When orthorhombic BaCaMgTe<sub>3</sub> in Cmcm is calculated with r2SCAN+rVV10, the electrons per atom (filled shells, Ba 5p) is 6.0, the band centre from the valence band top (filled shells, Ba 5p) is -13.10 eV, the electrons per atom (filled shells, Te 5s) is 1.9, the band centre from the valence band top (filled shells, Te 5s) is -10.02 eV, the electrons per atom (filled shells, Te 5p) is 5.3 and the band centre from the valence band top (filled shells, Te 5p) is -1.58 eV.

When MgZrNiPt in F-43m is calculated with r²SCAN, the electrons per atom (filled shells, Zr 4d) is 3.3, the band centre from the Fermi level (filled shells, Zr 4d) is -2.81 eV, the electrons per atom (filled shells, Ni 3d) is 8.9, the band centre from the Fermi level (filled shells, Ni 3d) is -1.94 eV, the electrons per atom (filled shells, Pt 5d) is 9.0 and the band centre from the Fermi level (filled shells, Pt 5d) is -4.03 eV.

We ran r²SCAN on orthorhombic La<sub>4</sub>IrGe<sub>3</sub> in Pmm2 and found that its electrons per atom (filled shells, Ge 4s) is 1.3, its band centre from the Fermi level (filled shells, Ge 4s) is -8.42 eV, its electrons per atom (filled shells, Ge 4p) is 2.8 and its band centre from the Fermi level (filled shells, Ge 4p) is -2.41 eV.

When NaLi3Si6 in Pnma is calculated with r²SCAN, the electrons per atom (filled shells, Si 3p) is 3.1 and the band centre from the valence band top (filled shells, Si 3p) is -3.67 eV.

We ran r²SCAN on orthorhombic Cu<sub>2</sub>Au<sub>5</sub>Si in Cmcm and found that its electrons per atom (filled shells, Cu 3d) is 9.8, its band centre from the Fermi level (filled shells, Cu 3d) is -3.14 eV, its electrons per atom (filled shells, Au 5d) is 9.7, its band centre from the Fermi level (filled shells, Au 5d) is -4.76 eV, its electrons per atom (filled shells, Si 3p) is 3.3 and its band centre from the Fermi level (filled shells, Si 3p) is -4.71 eV.

When orthorhombic KBeCrS<sub>3</sub> in Cmcm is calculated with r²SCAN, the electrons per atom (filled shells, K 3p) is 6.0, the band centre from the valence band top (filled shells, K 3p) is -13.32 eV, the electrons per atom (filled shells, Cr 3d) is 4.7, the band centre from the valence band top (filled shells, Cr 3d) is -1.83 eV, the electrons per atom (filled shells, S 3p) is 4.8 and the band centre from the valence band top (filled shells, S 3p) is -2.41 eV.

When tetragonal SrTa<sub>2</sub>Ir<sub>2</sub> in I4/mmm is calculated with r²SCAN, the electrons per atom (filled shells, Ta 5d) is 4.0, the band centre from the Fermi level (filled shells, Ta 5d) is -2.94 eV, the electrons per atom (filled shells, Ir 5d) is 7.9 and the band centre from the Fermi level (filled shells, Ir 5d) is -3.73 eV.

We ran r2SCAN+rVV10 on monoclinic Ra<sub>3</sub>NBr<sub>3</sub> in C2/m and found that its electrons per atom (filled shells, N 2p) is 5.0, its band centre from the valence band top (filled shells, N 2p) is -0.26 eV, its electrons per atom (filled shells, Br 4p) is 5.8 and its band centre from the valence band top (filled shells, Br 4p) is -3.86 eV.

When Cs4Ta2S11 in Pca21 is calculated with r2SCAN+rVV10, the electrons per atom (filled shells, Cs 5p) is 6.0, the band centre from the valence band top (filled shells, Cs 5p) is -7.87 eV, the electrons per atom (filled shells, Ta 5d) is 3.7, the electrons per atom (filled shells, S 3p) is 4.5 and the band centre from the valence band top (filled shells, S 3p) is -2.62 eV.

When tetragonal FeNiRh<sub>4</sub>Al<sub>2</sub> in P4/mmm is calculated with r²SCAN, the electrons per atom (filled shells, Al 3p) is 2.2 and the band centre from the Fermi level (filled shells, Al 3p) is -4.16 eV.

When triclinic C<sub>11</sub>H<sub>9</sub>NO<sub>2</sub>Se in P-1 is calculated with r2SCAN+rVV10, the electrons per atom (filled shells, N 2p) is 3.6, the band centre from the valence band top (filled shells, N 2p) is -3.27 eV, the electrons per atom (filled shells, Se 4p) is 2.0 and the band centre from the valence band top (filled shells, Se 4p) is -5.43 eV.

We ran r2SCAN+rVV10 on monoclinic CsRbGeTeS<sub>2</sub> in C2/m and found that its electrons per atom (filled shells, Ge 4p) is 2.3, its electrons per atom (filled shells, Te 5s) is 1.8, its band centre from the valence band top (filled shells, Te 5s) is -9.74 eV, its electrons per atom (filled shells, Te 5p) is 4.8, its band centre from the valence band top (filled shells, Te 5p) is -0.92 eV and its electrons per atom (filled shells, S 3p) is 4.8.

When Ag2BiO3 in Pnna is calculated with r²SCAN, the electrons per atom (filled shells, O 2p) is 5.0 and the band centre from the Fermi level (filled shells, O 2p) is -3.73 eV.

When triclinic C<sub>5</sub>H<sub>11</sub>Cl<sub>3</sub>GaN in P-1 is calculated with r2SCAN+rVV10, the electrons per atom (filled shells, N 2p) is 3.7, the band centre from the valence band top (filled shells, N 2p) is -4.78 eV, the electrons per atom (filled shells, H 1s) is 0.7, the band centre from the valence band top (filled shells, H 1s) is -3.68 eV, the electrons per atom (filled shells, Ga 4s) is 0.8 and the band centre from the valence band top (filled shells, Ga 4s) is -7.14 eV.

When monoclinic Li<sub>3</sub>MnPtO<sub>6</sub> in C2 is calculated with r²SCAN, the electrons per atom (filled shells, Mn 3d) is 4.8, the band centre from the valence band top (filled shells, Mn 3d) is -3.24 eV, the electrons per atom (filled shells, Pt 5d) is 7.4, the band centre from the valence band top (filled shells, Pt 5d) is -4.25 eV, the electrons per atom (filled shells, O 2p) is 5.0 and the band centre from the valence band top (filled shells, O 2p) is -3.06 eV.

When tetragonal Sr<sub>6</sub>As<sub>3</sub>O<sub>2</sub> in I4/mmm is calculated with r2SCAN+rVV10, the electrons per atom (filled shells, As 4s) is 1.8, the band centre from the Fermi level (filled shells, As 4s) is -8.91 eV, the electrons per atom (filled shells, As 4p) is 4.8, the band centre from the Fermi level (filled shells, As 4p) is -0.71 eV, the electrons per atom (filled shells, O 2p) is 5.4 and the band centre from the Fermi level (filled shells, O 2p) is -2.30 eV.

When tetragonal Ba<sub>3</sub>Lu<sub>2</sub>O<sub>5</sub>S in P4/mmm is calculated with r²SCAN, the electrons per atom (filled shells, Ba 5p) is 5.9, the band centre from the valence band top (filled shells, Ba 5p) is -11.86 eV, the electrons per atom (filled shells, Lu 5d) is 1.4, the band centre from the valence band top (filled shells, Lu 5d) is -2.78 eV, the electrons per atom (filled shells, Lu 4f) is 14 and the band centre from the valence band top (filled shells, Lu 4f) is -2.06 eV.

We ran r²SCAN on triclinic Ag<sub>6</sub>Ga<sub>2</sub>Al in P-1 and found that its electrons per atom (filled shells, Ag 4d) is 9.8, its band centre from the Fermi level (filled shells, Ag 4d) is -5.25 eV, its electrons per atom (filled shells, Ga 4s) is 1.3, its band centre from the Fermi level (filled shells, Ga 4s) is -6.41 eV, its electrons per atom (filled shells, Ga 4p) is 2.5 and its band centre from the Fermi level (filled shells, Ga 4p) is -3.86 eV.

We ran r2SCAN+rVV10 on triclinic C<sub>18</sub>H<sub>13</sub>ClN<sub>2</sub>O<sub>2</sub> in P-1 and found that its electrons per atom (filled shells, C 2p) is 2.7, its band centre from the valence band top (filled shells, C 2p) is -4.99 eV, its electrons per atom (filled shells, H 1s) is 0.6, its band centre from the valence band top (filled shells, H 1s) is -5.82 eV, its electrons per atom (filled shells, O 2p) is 4.8 and its band centre from the valence band top (filled shells, O 2p) is -3.37 eV.

When tetragonal Sr<sub>2</sub>Ni<sub>3</sub>PtSb<sub>4</sub> in P-4m2 is calculated with r²SCAN, the electrons per atom (filled shells, Ni 3d) is 9.0, the band centre from the Fermi level (filled shells, Ni 3d) is -1.77 eV, the electrons per atom (filled shells, Pt 5d) is 9.2, the band centre from the Fermi level (filled shells, Pt 5d) is -3.49 eV, the electrons per atom (filled shells, Sb 5s) is 1.7 and the band centre from the Fermi level (filled shells, Sb 5s) is -9.89 eV.

We ran r²SCAN on Ag1 F6 Fr2 Ga1 in Fm3̄m and found that its electrons per atom (filled shells, Ag 4d) is 10, its band centre from the valence band top (filled shells, Ag 4d) is -0.69 eV, its electrons per atom (filled shells, Ga 4s) is 0.4, its band centre from the valence band top (filled shells, Ga 4s) is -6.11 eV, its electrons per atom (filled shells, Ga 4p) is 0.6 and its band centre from the valence band top (filled shells, Ga 4p) is -4.48 eV.

When monoclinic SnH<sub>3</sub>F<sub>9</sub> in Cc is calculated with r2SCAN+rVV10, the electrons per atom (filled shells, Sn 5s) is 0.6, the band centre from the valence band top (filled shells, Sn 5s) is -6.17 eV, the electrons per atom (filled shells, Sn 5p) is 0.7, the band centre from the valence band top (filled shells, Sn 5p) is -3.91 eV, the electrons per atom (filled shells, H 1s) is 0.3 and the band centre from the valence band top (filled shells, H 1s) is -6.36 eV.

When ScZr2ZnN in P4/mmm is calculated with r²SCAN, the electrons per atom (filled shells, Sc 3d) is 1.9, the band centre from the Fermi level (filled shells, Sc 3d) is -2.03 eV, the electrons per atom (filled shells, Zr 4d) is 3.1, the band centre from the Fermi level (filled shells, Zr 4d) is -2.11 eV, the electrons per atom (filled shells, Zn 3d) is 9.9 and the band centre from the Fermi level (filled shells, Zn 3d) is -6.94 eV.

We ran r²SCAN on tetragonal Ta<sub>4</sub>RhSi in P4/mcc and found that its electrons per atom (filled shells, Ta 5d) is 4.0, its band centre from the Fermi level (filled shells, Ta 5d) is -2.34 eV, its electrons per atom (filled shells, Rh 4d) is 8.1, its band centre from the Fermi level (filled shells, Rh 4d) is -3.66 eV, its electrons per atom (filled shells, Si 3p) is 3.0 and its band centre from the Fermi level (filled shells, Si 3p) is -4.31 eV.

We ran r2SCAN+rVV10 on monoclinic C<sub>9</sub>H<sub>10</sub>N<sub>2</sub>OS in P2<sub>1</sub> and found that its electrons per atom (filled shells, N 2p) is 3.6, its band centre from the valence band top (filled shells, N 2p) is -3.63 eV, its electrons per atom (filled shells, S 3p) is 1.9 and its band centre from the valence band top (filled shells, S 3p) is -7.40 eV.

We ran r2SCAN+rVV10 on AcHI2 in R3m and found that its electrons per atom (filled shells, Ac 6d) is 1.9, its electrons per atom (filled shells, Ac 5f) is 0.5, its band centre from the valence band top (filled shells, Ac 5f) is -1.59 eV, its electrons per atom (filled shells, H 1s) is 1.1, its band centre from the valence band top (filled shells, H 1s) is -1.30 eV and its electrons per atom (filled shells, I 5p) is 5.2.

We ran r2SCAN+rVV10 on tetragonal PuSbOSe<sub>2</sub> in P4/nmm and found that its electrons per atom (filled shells, Sb 5p) is 2.3, its band centre from the Fermi level (filled shells, Sb 5p) is -4.13 eV, its electrons per atom (filled shells, O 2p) is 4.7, its band centre from the Fermi level (filled shells, O 2p) is -4.79 eV, its electrons per atom (filled shells, Se 4p) is 4.4 and its band centre from the Fermi level (filled shells, Se 4p) is -3.38 eV.

When orthorhombic Ca<sub>3</sub>GaN<sub>3</sub> in Cmcm is calculated with r²SCAN, the electrons per atom (filled shells, Ga 4s) is 0.9, the band centre from the valence band top (filled shells, Ga 4s) is -7.55 eV, the electrons per atom (filled shells, Ga 4p) is 1.3, the band centre from the valence band top (filled shells, Ga 4p) is -2.63 eV, the electrons per atom (filled shells, N 2p) is 4.6 and the band centre from the valence band top (filled shells, N 2p) is -1.60 eV.

We ran r2SCAN+rVV10 on Cs2PdAs2 in Cmcm and found that its electrons per atom (filled shells, As 4p) is 3.9 and its band centre from the valence band top (filled shells, As 4p) is -2.24 eV.

When rhombohedral LaSc<sub>2</sub>Pt<sub>4</sub>Al in R-3m is calculated with r²SCAN, the electrons per atom (filled shells, La 5d) is 2.1, the band centre from the Fermi level (filled shells, La 5d) is -2.28 eV, the electrons per atom (filled shells, La 4f) is 0.2, the band centre from the Fermi level (filled shells, La 4f) is -1.92 eV, the electrons per atom (filled shells, Sc 3d) is 1.8 and the band centre from the Fermi level (filled shells, Sc 3d) is -2.93 eV.

When monoclinic TiPN<sub>3</sub> in C2/c is calculated with r²SCAN, the electrons per atom (filled shells, Ti 3d) is 2.1, the band centre from the valence band top (filled shells, Ti 3d) is -3.75 eV, the electrons per atom (filled shells, P 3p) is 1.3, the band centre from the valence band top (filled shells, P 3p) is -6.54 eV, the electrons per atom (filled shells, N 2p) is 4.3 and the band centre from the valence band top (filled shells, N 2p) is -3.71 eV.

When monoclinic Ba<sub>6</sub>SbP<sub>2</sub>Cl<sub>3</sub> in C2/m is calculated with r2SCAN+rVV10, the electrons per atom (filled shells, Ba 5p) is 6.0, the band centre from the valence band top (filled shells, Ba 5p) is -13.33 eV, the electrons per atom (filled shells, Sb 5s) is 1.8, the band centre from the valence band top (filled shells, Sb 5s) is -7.47 eV, the electrons per atom (filled shells, Sb 5p) is 5.0 and the band centre from the valence band top (filled shells, Sb 5p) is -0.65 eV.